Calculated properties

| formula | theory | remark | result |
|---|---|---|---|
| amorphous Si oxynitride with 85% N | r2SCAN+rVV10 | a learned potential made the glass | density 2.996 g/cm³; Young's modulus 234 GPa; mean coordination of the cations 4.03; mean bond length 1.730 Å; formation energy -1.29 eV/atom |
| iron-cobalt-tantalum-boron glass (50 at.% Fe, 20 at.% Co, 10 at.% Ta and 20 at.% B) | DFT (r2SCAN) | a learned potential made the glass | density 9.115 g/cm³; mean coordination 12.2; mean bond length 2.499 Å; formation energy -0.00234 eV/atom |
| amorphous Ge29Si15Se56 | a learned potential | - | density 4.006 g/cm³; number density 34.71 atoms/nm³; mean coordination 2.871 |
| a-Si-Al-O-N (cation ratio Si:Al = 82:18, N/(N+O) = 0.82) | r2SCAN+rVV10 | a learned potential made the glass | density 3.029 g/cm³; Young's modulus 230 GPa; mean coordination of the cations 4.07; mean bond length 1.756 Å; formation energy -1.41 eV/atom |
| a-Si-Sr-O-N (cation ratio Si:Sr = 90:10, N/(N+O) = 0.06) | r2SCAN+rVV10 | a learned potential made the glass | density 2.617 g/cm³; Young's modulus 78.1 GPa; mean coordination of the cations 4.25; mean bond length 1.779 Å; formation energy -2.88 eV/atom |
| amorphous Si50Al33Ca17 oxynitride with 30% N | r2SCAN+rVV10 | a learned potential made the glass | density 2.835 g/cm³; Young's modulus 123 GPa; mean coordination of the cations 4.44; mean bond length 1.905 Å; formation energy -2.52 eV/atom |
| a-Ga–As–Se (30 at.% Ga, 15 at.% As and 55 at.% Se) | r2SCAN+rVV10 | a learned potential made the glass | density 4.638 g/cm³; Young's modulus 30.4 GPa; mean coordination 3.05; mean bond length 2.443 Å; formation energy -0.436 eV/atom |
| amorphous Fe56Co20B16P8 | DFT (r2SCAN) | a learned potential made the glass | density 7.397 g/cm³; mean coordination 12.1; mean bond length 2.472 Å; formation energy -0.0475 eV/atom |
| a-Fe–Ni–P (51 at.% Fe, 34 at.% Ni and 15 at.% P) | DFT (r2SCAN) | a learned potential made the glass | density 7.671 g/cm³; mean coordination 12.3; mean bond length 2.532 Å; formation energy -0.116 eV/atom |
| a-Ge–Se (29 at.% Ge and 71 at.% Se) | r2SCAN+rVV10 | a learned potential made the glass | density 4.091 g/cm³; Young's modulus 13.7 GPa; mean coordination 2.58; mean bond length 2.377 Å; formation energy -0.179 eV/atom |
| amorphous Ge50Sb10Sn10Te30 | r2SCAN+rVV10 | a learned potential made the glass | density 5.683 g/cm³; Young's modulus 43.0 GPa; mean coordination 3.40; mean bond length 2.685 Å; formation energy 0.0685 eV/atom |
| a-SiAlOx (Si:Al = 58:42) | r2SCAN+rVV10 | a learned potential made the glass | density 2.414 g/cm³; Young's modulus 80.9 GPa; mean coordination of the cations 4.09; mean bond length 1.689 Å; formation energy -3.02 eV/atom |
| a-Zn-In-O (cation ratio Zn:In = 62:38) | r2SCAN+rVV10 | a learned potential made the glass | density 6.134 g/cm³; Young's modulus 97.2 GPa; mean coordination of the cations 4.62; mean bond length 2.059 Å; formation energy -1.63 eV/atom |
| a-ZrBiTiOx (Zr:Bi:Ti = 50:28:22) | r2SCAN+rVV10 | a learned potential made the glass | density 6.157 g/cm³; Young's modulus 98.0 GPa; mean coordination of the cations 6.06; mean bond length 2.147 Å; formation energy -3.00 eV/atom |
| a-GeSiSe (atomic ratio Ge:Si:Se = 50:20:30) | r2SCAN+rVV10 | a learned potential made the glass | density 4.469 g/cm³; Young's modulus 60.0 GPa; mean coordination 3.40; mean bond length 2.425 Å; formation energy -0.0275 eV/atom |
| a-TaBiWZrOx (Ta:Bi:W:Zr = 63:25:7:5) | r2SCAN+rVV10 | a learned potential made the glass | density 7.696 g/cm³; Young's modulus 74.1 GPa; mean coordination of the cations 5.67; mean bond length 2.054 Å; formation energy -2.68 eV/atom |